Simulation summary

- interstitial H near the interface of SiO2 on Si(111), 9.0 Å into the Si from interface 2, bonded to 2 Si at charge +1, bonded to 1 Si at charge -1: HSE06 (remark: one site in one model; a metastable level; this method missed its lab check) +1/0 trap level above the silicon valence band edge 0.93 eV, separation of the Si conduction-band bottom from the +1/0 charge-state transition level, E<sub>CBM</sub> − ε 0.20 eV, +1/0 trap level above the valence band edge of amorphous SiO<sub>2</sub> 4.57 eV, (+1/0) charge transition level below the CBM of amorphous SiO<sub>2</sub> 2.90 eV, 0/-1 trap level above the silicon valence band edge 0.69 eV, separation of the Si conduction-band bottom from the 0/-1 charge-state transition level, E<sub>CBM</sub> − ε 0.44 eV
- O vacancy near the interface of HfO2/SiO2 on Si(001) (model 2), d = 1.0 Å into a-SiO<sub>2</sub> from the second SiO<sub>2</sub>–HfO<sub>2</sub> interface (#3), 2 Si nearest neighbours: r2SCAN (remark: one site in one model; one charge is only metastable; the same calculation in HSE06 missed its lab check) +1/0 trap level above the silicon valence band edge -0.87 eV